{"formula": "beta-cristobalite silicon dioxide", "sg": "I-42d, #122", "case": "Ga dopant on a Si site, (001)-oriented, in-plane biaxial strain of +1%, 1 of 8 sites doped", "xc": "PBE", "M_tot per cell [μ_B]": 1, "highest spin magnetic moment among all atomic sites [μ_B]": 0.122}
{"formula": "ordered WSe1.25S0.75", "sg": "Cm, #8", "case": "Bi dopant on a S site (site 1 of 3), 1 out of 6", "xc": "PBE", "remark": "doubtful: the moment doesn't fit the electron count, so bands are partly filled on this k-mesh", "M_tot per cell [μ_B]": 0.749, "highest spin magnetic moment among all atomic sites [μ_B]": 0.243}
{"formula": "ordered MoS0.5Te1.5", "sg": "P-3m1, #164", "case": "P dopant on a S site, 16.7% P doping", "xc": "LDA", "remark": "doubtful", "M_tot per cell [μ_B]": 0.109, "highest spin magnetic moment among all atomic sites [μ_B]": 0.018}
{"formula": "ordered InGa0.5Al0.5O3", "sg": "R3, #146", "case": "neutral In monovacancy (site 2 of 2), 40 atoms/cell", "xc": "LDA", "M_tot per cell [μ_B]": 3, "highest spin magnetic moment among all atomic sites [μ_B]": 0.481}
{"formula": "matlockite-type BaFI", "sg": "P4/nmm", "case": "neutral I vacancy, 24-atom cell", "xc": "PBEsol", "M_tot per cell [μ_B]": 1, "highest spin magnetic moment among all atomic sites [μ_B]": 0.014}
{"formula": "ordered Hf0.5Ti0.5O2", "sg": "P-42_1m, #113", "case": "neutral F at an interstitial site, 24 atoms/cell", "xc": "LDA+U", "remark": "doubtful", "M_tot per cell [μ_B]": 0.001, "highest spin magnetic moment among all atomic sites [μ_B]": 0.000}
{"formula": "VMoS4", "sg": "P-6m2, #187", "case": "neutral Mo monovacancy, 24 atoms/cell", "xc": "PBE+D3(BJ)", "remark": "doubtful", "M_tot per cell [μ_B]": 2.314}
{"formula": "sinoite (disilicon dinitride oxide)", "case": "Ga dopant on a Si site, 1 out of 12", "xc": "PBE", "M_tot per cell [μ_B]": 0.907, "highest spin magnetic moment among all atomic sites [μ_B]": 0.112}
{"formula": "GeBi2Te4", "case": "Pb dopant on a Bi site in a sheet, in-plane biaxial strain ε = +1%, substitution fraction 1/8", "xc": "PW91", "remark": "doubtful", "M_tot per cell [μ_B]": 0.000, "highest spin magnetic moment among all atomic sites [μ_B]": 0.000}
{"formula": "InAlZnSe4", "sg": "I-4, #82", "case": "neutral Al monovacancy, 35 atoms/cell", "xc": "r²SCAN+rVV10", "M_tot per cell [μ_B]": 3, "highest spin magnetic moment among all atomic sites [μ_B]": 0.342}
{"formula": "WSSe", "sg": "P-6m2, #187", "case": "Sb dopant on a W site (next to 6 Se), 1 out of 12", "xc": "PBEsol", "remark": "doubtful", "M_tot per cell [μ_B]": 0.184, "highest spin magnetic moment among all atomic sites [μ_B]": 0.063}
{"formula": "BN", "sg": "I-4m2", "case": "C substituting for N, under -2% of biaxial strain in the (001) plane, 1 in 16", "xc": "PBE", "remark": "doubtful", "M_tot per cell [μ_B]": 0.151, "highest spin magnetic moment among all atomic sites [μ_B]": 0.023}
{"formula": "MgZn5O6", "sg": "Cm", "case": "neutral Zn vacancy (site 4 of 5), 24-atom cell", "xc": "PBE", "M_tot per cell [μ_B]": 2, "highest spin magnetic moment among all atomic sites [μ_B]": 0.354}
{"formula": "spinel In2MnO4", "case": "neutral Mn-on-In antisite, 28 atoms/cell", "xc": "PBEsol", "remark": "doubtful: the moment doesn't fit the electron count, so bands are partly filled on this k-mesh", "M_tot per cell [μ_B]": 3.888, "highest spin magnetic moment among all atomic sites [μ_B]": 4.383}
{"formula": "rutile TiO2", "sg": "P42/mnm", "case": "neutral O vacancy, 24-atom cell", "xc": "PBEsol", "remark": "doubtful: the moment doesn't fit the electron count, so bands are partly filled on this k-mesh", "M_tot per cell [μ_B]": 1.573, "highest spin magnetic moment among all atomic sites [μ_B]": 0.268}
{"formula": "rubidium auride (RbAu)", "sg": "Pm-3m, #221", "case": "Hg dopant on an Au site, 1 out of 16", "xc": "RPBE", "remark": "doubtful", "M_tot per cell [μ_B]": 0.077, "highest spin magnetic moment among all atomic sites [μ_B]": 0.012}